First-principles data

periclase (MgO), silver at the magnesium position (Ag_Mg), in its lowest form at each charge by r2SCAN (remark: the supercell may bias an open shell's anisotropy; not checked against measurements) => one third of the trace of the isotropic elastic dipole tensor, Tr(P)/3, in the +1 charge state with the Fermi energy at the valence-band edge (positive if the defect expands the lattice) 6.5 eV
B2 RuAl in Pm-3m, #221, aluminum antisite on the ruthenium site (Al_Ru) by PBEsol (remark: not checked against measurements) => principal value of the isotropic elastic dipole tensor, P (positive = expansive) 4.4 eV
diamond-cubic Ge in Fd-3m, interstitial Li, in its lowest form at each charge by r2SCAN => one third of the trace of the isotropic elastic dipole tensor, Tr(P)/3, in the +1 charge state with the Fermi energy at the valence-band edge (positive if the defect expands the lattice) 4.1 eV
diamond cubic Si, zinc in an interstitial position (Zn_i), in the lowest form on its migration path by r2SCAN (remark: this method missed its lab check) => one third of the trace of the isotropic elastic dipole tensor, Tr(P)/3, in the 0 charge state (positive if the defect expands the lattice) 5.6 eV
cubic diamond (C), antimony at a substitutional site (Sb_C), in its lowest form at each charge by DD-r2SCAN => one third of the trace of the isotropic elastic dipole tensor, Tr(P)/3, in the +1 charge state with the Fermi energy at the valence-band edge (positive if the defect expands the lattice) 49.6 eV
zinc-blende SiGe in F-43m, interstitial Zn, an ordered alloy, in the lowest form on its migration path by HSE06 (remark: a rival form or path lies close; not checked against measurements) => one third of the trace of the isotropic elastic dipole tensor, Tr(P)/3, in the +2 charge state with the Fermi energy at the valence-band edge (positive if the defect expands the lattice) 7.4 eV
NiSi2 in Fm-3m, Re on Ni's site by r2SCAN (remark: not checked against measurements) => principal value of the isotropic elastic dipole tensor, P (positive = expansive) 5.5 eV
rock salt TiN in Fm-3m, #225, vanadium at the titanium position by PBEsol (remark: not checked against measurements) => principal value of the isotropic elastic dipole tensor, P (positive = expansive) -3.2 eV